DFT results

DFT-HSE06 run on CsAuH3 [I4/mmm], Rb substituting for Cs, 1 in 6 (remark: doubtful: it includes the strain energy of another functional's geometry) finished: substitution energy = 0.13 eV
DFT-PBEsol run on Mg3RhAl3Si2 [P-62m] (remark: without LO-TO splitting) finished: highest zone-center phonon frequency = 332 cm-1